First-principles data

Calculations on an O atom (bonded to 1 In, 1 Ga and 1 Zn; to 2 In and 1 Ga without the defect; 3.49 Å from the defect) at interstitial H (charge +1; as a hydroxyl; nearest metals Zn at 2.5 Å, In at 2.6 Å, Ga at 2.9 Å, Zn at 2.9 Å and Zn at 3.1 Å) in a-InGaZnO4 obtained at a quenching rate of 3 K ps⁻¹ with LAK on r2SCAN geometries (remark: such values missed their lab check; a learned potential made the glass; includes a lasting rearrangement of the glass) yield a ¹⁷O C_Q of -4.24 MHz.